Calculated properties

GaIr₂YCa (space group Imm2) by r²SCAN+D3(BJ) → cell volume per atom 20 Å³/atom
PbRa₂TeO₆ (space group Fm-3m), (1 1 0) slab, 12.3 Å slab by PET-MAD-S 1.6 (machine-learned potential) → specific surface energy 0.7 J m⁻²
ZnCd₂SeSTe (space group Cm) by HSE06 (remark: doubtful: it includes the strain energy of another functional's geometry) → mixing enthalpy with respect to P3m1 Cd₂ZnS₂Te and P3m1 Cd₂ZnSe₂Te 0.875 meV/atom
ordered HfS₁.₅Se₀.₅, neutral point defect Vac_Hf (next to 3 S and 3 Se) in a sheet, 36-atom simulation cell by r²SCAN (remark: doubtful) → E_vac − EF 6.5 eV
Ba3Ru2NiO9 (space group P-3m1), Mn substituting for Ru, 1 in 4 by mBEEF (remark: not the ground state; doubtful: it includes the strain energy of another functional's geometry) → energy of substitution -1.6 eV
CoSrSi (space group P4/nmm), neutral point defect Nᵢ, 24-atom simulation cell by GGA-PBEsol → electronic density of states near the Fermi level (within about 0.4 eV) 0.577 states/eV per atom
AlRbS₂ (space group C2), neutral point defect Vac_Rb, 32-atom simulation cell by MS-B86bl (remark: doubtful) → M_tot per cell 1.003 Bohr magnetons
Al₅Ni₂CoRu₂ (space group P4/mmm) by r²SCAN → cell parameter a 2.948 Å, c 14.21 Å
Ta4NbGe3 (space group I4/mcm) by SevenNet-l3i5 (machine-learned potential) → cell volume per atom 17 Å³/atom
WTa₂B₆ (space group R-3m) by MN12-SX → electronic density of states near the Fermi level (within about 0.4 eV) 0.284 states/eV per atom
Zn₅PdPt₄ (space group P4/mmm) by MS0 → electronic density of states near the Fermi level (within about 0.2 eV) 0.214 states/eV per atom
beta-Ti3Au (space group Pm-3n) by GGA-PBEsol → electronic density of states near the Fermi level (within about 0.4 eV) 1.077 states/eV per atom
Sc4C2SbTe (space group P-6m2) by GGA-PBEsol → frequency of the lowest Γ-point optical mode (negative values denote imaginary frequencies) 65.90 cm^-1
Y₈Te (space group P-62m), point defect Lu_Y (12-fold site), on 1 of 24 sublattice sites by r²SCAN+rVV10 → energy of substitution 0.1 eV
MnCuCs₂Cl₆ (space group I4/mmm), (1 0 0) slab, 3.6 Å slab by HISS → magnetization M 0.4 μB per atom
ZnNiCaSr (space group R3m), (11-20) slab, 8.3 Å slab by MS0 → E_vac − EF 2.9 eV
cubic BaF2 (space group Fm-3m), Cs substituting for Ba, 1 in 8 by r²SCAN → M_tot per cell 1 Bohr magnetons, largest single-site spin moment (m_max) 0.079 Bohr magnetons
chalcopyrite MgSiP₂, point defect Sb_Mg, on 1 of 16 sublattice sites by LDA (remark: doubtful) → M_tot per cell 0.001 Bohr magnetons, largest single-site spin moment (m_max) 0.000 Bohr magnetons
AgAuSr (space group Pnma), (1 1 0) slab, 4.0 Å slab by SG4 → electronic density of states near the Fermi level (within about 0.2 eV) 0.276 states/eV per atom
NpCs₂Br₆ (space group Fm-3m), point defect S_Br, on 1 of 24 sublattice sites by vdW-DF2 (remark: not the ground state) → M_tot per cell 11 Bohr magnetons, largest single-site spin moment (m_max) 3.191 Bohr magnetons
FeCr₄ (space group C2/m), (0 0 1) slab, 9.5 Å slab by GGA-PBEsol → specific surface energy 3.6 J m⁻²
CdRaSbF (space group P4/nmm), point defect As_Sb, on 1 of 8 sublattice sites by r²SCAN → energy of substitution -0.2 eV
Mo2GaC MAX phase (space group P63/mmc), W substituting for Mo, 1 in 16 by rMS-RPBEl → electronic density of states near the Fermi level (within about 0.4 eV) 0.567 states/eV per atom
Cd₃STe₂ (space group P3m1), (11-20) slab, 8.9 Å slab by HISS → electron affinity 3.7 eV
Pd₈Te₇Cl (space group P-3m1), dopants far apart by MS0 → electronic density of states near the Fermi level (within about 0.4 eV) 0.508 states/eV per atom
CuGa2Te4 (space group P-42m), neutral Ga-on-Cu antisite, 28-atom cell by BEEF-vdW → electronic density of states near the Fermi level (within about 0.4 eV) 0.352 states/eV per atom
ordered Hf₀.₅Ti₀.₅C (space group P4/nmm), neutral point defect Vac_Hf, 32-atom simulation cell by r²SCAN → electronic density of states near the Fermi level (within about 0.4 eV) 0.221 states/eV per atom
AlAuSr₂ (space group R3m) by PET-MAD-S 1.6 (machine-learned potential) → cell volume per atom 36 Å³/atom
ordered Cs₀.₂₅K₀.₇₅Au (space group Im-3m) by MS2 → mixing enthalpy with respect to Pm-3m CsAu and Pm-3m KAu 20.83 meV/atom
CsSnF3 (space group Pnma), neutral F vacancy (site 1 of 3), 40-atom cell by r²SCAN+D3(BJ)-ATM → M_tot per cell 1 Bohr magnetons, largest single-site spin moment (m_max) 0.048 Bohr magnetons
Ca2NH (space group R-3m) by GW (G₀W₀@r²SCAN) → calculated band-gap energy 3.0 eV
La4Ti3O12 (space group R-3), Sc substituting for Ti (site 2 of 2), 1 in 6 by GGA-PBEsol → M_tot per cell 0.968 Bohr magnetons, largest single-site spin moment (m_max) 0.194 Bohr magnetons